First-principles data

ordered Sr0.5Ca0.5Cd2P2 [C2/m] | LDA | conduction-band effective mass 0.10 m_e
Al1 B1 N2 [P-4m2] | LDA | conduction-band effective mass 0.43 m_e
antifluorite Rb2Se [Fm-3m] | PBEsol | conduction-band effective mass 0.31 m_e
cubic dirubidium sulfide, +1.6% biaxial strain in the (001) plane | PBE | conduction-band effective mass 0.34 m_e
ilmenite-type MgGeO3 [R-3] | LDA | conduction-band effective mass 0.35 m_e
ordered Sn0.5Si0.5O2 [I-4] | PBEsol | conduction-band effective mass 0.60 m_e
wurtzite boron monophosphide [P6_3mc] | PBE | conduction-band effective mass 0.35 m_e [experiment: BP (zincblende, F-43m): electron mass = 0.67 m_e (300 K)]
Cs2 Hg1 O2 [I4/mmm] | GLLB-SC | conduction-band effective mass 0.94 m_e
B1 barium monosulfide, +0.75% biaxial strain in the (111) plane | r2SCAN | conduction-band effective mass 0.45 m_e
cadmium(II) telluride, +3.6% biaxial strain in the (001) plane, other dimensions held | r2SCAN | conduction-band effective mass 0.08 m_e [experiment: unstrained CdTe (F-43m): electron mass = 0.096 m_e (298 K, density-of-states)]
Ca1 Se2 Zn1 [P3m1] | rSCAN | conduction-band effective mass 0.17 m_e
InAl2N3 [I-4m2], -1.5% biaxial strain in the (001) plane | GLLB-SC | conduction-band effective mass 0.25 m_e
ScInN2 [R-3m] | PBE | conduction-band effective mass 0.72 m_e
hexagonal lanthanum oxysulphide, +1.5% biaxial strain in the (0001) plane | PBE | conduction-band effective mass 1.04 m_e
ordered Mg0.5Zn0.5O [P4/mmm], +2.4% biaxial strain in the (001) plane | PBE | conduction-band effective mass 0.23 m_e
ordered In0.5Al0.5P [P3m1], -0.8% biaxial strain in the (0001) plane | PBE+SOC | conduction-band effective mass 0.38 m_e